Simulation summary

Crystal & Space group & System & Method & Ionisation energy [eV] \\
\hline
rhombohedral Cl₄CsK₃ & #166 & (11-20) slab, t_film = 11.6 Å & GGA-PBE & 5.65 \\
3R-zirconium(II) chloride & #160 & sheet, 3 monolayers & PBE+rVV10L & 3.95 \\
delafossite silver indium oxide & #166 & (11-20) slab, t_film = 8.2 Å & HSEsol & 5.78 \\
LaY3O6 & P3m1 & (11-20) surface, 7.4 Å film & HSE06+D3(BJ) & 5.05 \\